Within PBE, L12 Fe3Ni (Pm-3m) is found to have a D(E) averaged from about 0.2 eV below to about 0.2 eV above EF of 1.108 states/eV per atom, a spin polarization around the Fermi energy of -73.51 % and a largest local magnetic moment (spin contribution) of 2.621 μB.
Within PBE, Ca3LaPb8 (P-4m2) is found to have a formation energy from the elements of -0.2 eV/atom.
Within PBEsol, AlScInN3 (C2/m) (C2 order with 57% unlike pairs) is found to have a formation energy from the elements of -1.0 eV/atom.
ordered Sn₀.₂₅Ge₀.₆₂₅Si₀.₁₂₅ (P3m1) (-2.4% biaxial strain in the (0001) plane) was studied in PBEsol, where its strain component in the direction normal to (0001) equals 1.082 %.
the molybdenum manganese iron boride Mo₄MnFeB₄ (P4/m) (+2% biaxial strain in the (001) plane) was studied in PBEsol, where its mean atomic volume equals 11 Å³ per atom.
the lead silicide PbSi (Fm3̄m) was studied in r2SCAN (remark: doubtful: it includes the strain energy of another functional's geometry), where its total energy with respect to the I4̄m2 structure equals -32.29 meV atom⁻¹.
Within PET-OMAD-S (machine-learned potential), the tungsten selenide WSe₃ (P6/mmm) is found to have a modulus of rigidity (Hill average) of 27.42 GPa, a Young's modulus E in the Hill approximation of 71.84 GPa, a C11 of 124.4 GPa, a C12 of 34.41 GPa, a C13 of 20.96 GPa and a C33 of 168.7 GPa.
SnSi₂C₃ (I4̄m2) (+2.4% biaxial strain in the (001) plane) was studied in MACE-MPA-0+D3(BJ) (machine-learned potential), where its mean atomic volume equals 12 Å³ per atom.
ordered In₀.₅Ga₀.₅S (P6̄m2) was studied in vdW-DF-cx, where its harmonic mean of the directional hole effective masses equals 0.349 m_0.
Within r2SCAN, a nanosheet of niobium oxide NbO₂ (+1.6% uniaxial strain along a shortest lattice vector) (remark: doubtful: the cells may differ in a second way, such as a distortion that only some of them made, so their differences needn't come from the stated change) is found to have a D(E) averaged from about 0.2 eV below to about 0.2 eV above EF of 0.600 states/eV per atom, a strain-induced change in total energy of 0.399 meV atom⁻¹ and a uniaxial stress (tension positive) of 2.047 N/m.
HfTi₂N₂O (I4mm) (-4.5% biaxial strain in the (001) plane) was studied in LDA, where its mean atomic volume equals 9 Å³ per atom.
Ti2Cl3I3 (Pm) (+1.5% uniaxial strain along [010]) was studied in vdW-DF-cx, where its mean atomic volume equals 30 Å³ per atom.
In₆SbAs₅ (P3m1) (-3% uniaxial strain along [0001]) was studied in PBE+D3(BJ), where its mean atomic volume equals 29 Å³ per atom.
MoSeTe (C2/m) was studied in PBE+D2 (remark: doubtful: it includes the strain energy of another functional's geometry), where its formation energy from the elements equals -0.4 eV/atom.
NiAs-type MgSe was studied in r2SCAN, where its mean atomic volume equals 20 Å³ per atom.
SnGeSeTe (R3m) (+3% uniaxial strain along [0001], other dimensions held) was studied in LDA, where its lowest q = 0 optical phonon frequency ν_opt (minus sign if imaginary) equals 65.31 cm⁻¹.